Computed values

DFT (r2SCAN) predicts that In5P3As2 in R3m (remark: doubtful) has a c-axis κ_lat at 300 K of 25.30 W/m-K.